Computed values

Calculations on tris(dimethylamino)(methyl)silane adsorbed on amorphous SiO2 surface bearing 4.1 OH groups per nm² (1.45 nm² cell) with optB88-vdW//r2SCAN+rVV10 (remark: not checked against measurements; one patch of a glass that a learned potential made; the slab has a lower form) yield an adsorption energy of the intact molecule, negative when bound of -1.46 eV.